DFT results

Formula	Space group	Theory	Result
Fe<sub>13</sub>Co<sub>3</sub>	Amm2, orthorhombic	r2SCAN meta-GGA	net spin moment 2.49 μB per atom
MgCuAgAu	F-43m, cubic	r2SCAN meta-GGA	ε<sub>2</sub> at 3 eV excluding the intraband (Drude) term 10; ε<sub>2</sub> at 5 eV excluding the intraband (Drude) term 3.6
Li<sub>2</sub>SrPuCl<sub>8</sub>	P2/m, monoclinic	r²SCAN+rVV10	conduction-band effective mass along the [10−1] axis 3.1 mₑ
ScRu<sub>4</sub>Ga<sub>3</sub>	Pmmm, orthorhombic	r2SCAN meta-GGA	average Bader volume of Sc 9.2 Å³; average Bader volume of Ru 17.3 Å³; average Bader volume of Ga 11.6 Å³
CoNiPd2	P4/mmm	r2SCAN meta-GGA	nearest-neighbour bond length d(Co–Pd) 2.60 Å; nearest-neighbour bond length d(Ni–Pd) 2.60 Å
ordered Zr<sub>0.5</sub>Ti<sub>0.5</sub>	Amm2, orthorhombic	r2SCAN meta-GGA	formation energy 0.04 eV per atom
Cs<sub>2</sub>TlIrBr<sub>6</sub>	Fm-3m, cubic	r²SCAN+rVV10	formation energy -1.18 eV per atom
LiCeF<sub>4</sub>	I4<sub>1</sub>/a, tetragonal	r²SCAN+U shifted to the HSE06 gap	energy at which direct absorption first reaches 1 per micrometre 4.77 eV; calculated absorption threshold measured from the band-gap energy 0.02 eV; energy at which direct absorption first reaches 10 per micrometre 6.95 eV; 589 nm absorption coefficient due to k-conserving transitions 0.00 per μm; ideal solar cell efficiency for a 0.5 μm thick absorber with direct absorption only 0.0 %